DFT results

| crystal | symmetry | case | theory | remark | minimum B-N bond distance at the defect site [angstrom] | net spin magnetic moment [μB] |
|---|---|---|---|---|---|---|
| wurtzite GaN | P63mc | B on Ga's site next to Li on Ga's site, charge -2, C1 symmetry | r²SCAN | further local modes may be missing | 1.553 | 0 |